Calculated properties

wurtzite AlN alloyed with Mg and Zr at 8.33% and 8.33% of the cation sites, respectively, (0001) layer, -2% biaxial strain, one quasi-random Al40Mg4Zr4N48 structure, lowest polarization-inversion path found with no constraint on the path, 48 formula units; r2SCAN (remark: not checked against measurements); polarization reversal barrier: 85.6 meV per formula unit
wurtzite GaN with Mg on 8.33% of the cation sites and Ta on 4.17% of the cation sites, stress-free, one quasi-random Ga42Mg4Ta2N48 cell, uniform polarization reversal through the layered hexagonal structure; LDA (remark: not checked against measurements); polarization reversal barrier: 384.1 meV per formula unit; energy of the polarization-reversed state with respect to the starting state, for a fixed dopant arrangement: 3.3 meV per formula unit; ½ΔP on switching, c-axis component: 133.1 μC/cm²
polar orthorhombic (Pca21) Hf0.5Zr0.5O2 with Ce on 12.5% of the cation sites, (111) film at 0% biaxial strain, one quasi-random Hf14Zr14Ce4O64 cell, lowest unconstrained path found for polarization reversal in 32 formula units; PBEsol (remark: not checked against measurements); polarization reversal barrier: 32.9 meV per formula unit
wurtzite AlN alloyed with Be and Si at 16.7% and 16.7% of the cation sites, respectively, fully relaxed, one Al32Be8Si8N48 SQS, lowest unconstrained polarization switching pathway found for 48 f.u.; LDA (remark: not checked against measurements); polarization reversal barrier: 81.9 meV per formula unit
noncentrosymmetric orthorhombic Pca2₁ polymorph of ZrO2, biaxial strain +2% in the (011) film plane, domain-wall-free switching along the path that swaps polar and spacer layers; HSE06 on r²SCAN+rVV10 geometries (remark: not checked against measurements); polarization reversal barrier: 42.3 meV per formula unit
polar o-Hf0.5Zr0.5O2 co-doped on the cation sublattice with Sr (6.25%) and W (6.25%), σ = 0, Hf14Zr14Sr2W2O64 SQS (one configuration), homogeneous P reversal through P4_2/nmc; PBEsol (remark: not checked against measurements); polarization reversal barrier: 24.8 meV per formula unit; energy of the polarization-reversed state with respect to the starting state, for a fixed dopant arrangement: -11.9 meV per formula unit; ½ΔP on switching, c-axis component: 51.5 μC/cm²
AlN:As (wurtzite, 2.08% of anion sites substituted), stress-free Al48N47As supercell, coherent polarization reversal via the layered hexagonal structure; HSE06 on r²SCAN+rVV10 geometries (remark: not checked against measurements); polarization reversal barrier: 248.8 meV per formula unit
Gd-doped polar orthorhombic Hf0.75Zr0.25O2 (Pca2₁) with Gd on 6.25% of cation sites and charge-compensating vacancies on 1.56% of O sites, mechanically free, single SQS configuration Hf23Zr7Gd2O63, uniform polarization flip, spacer layers turn polar and polar layers turn into spacers; PBEsol (remark: not checked against measurements); polarization reversal barrier: 54.4 meV per formula unit; energy of the polarization-reversed state with respect to the starting state, for a fixed dopant arrangement: 19.4 meV per formula unit; ½ΔP on switching, c-axis component: 48.9 μC/cm²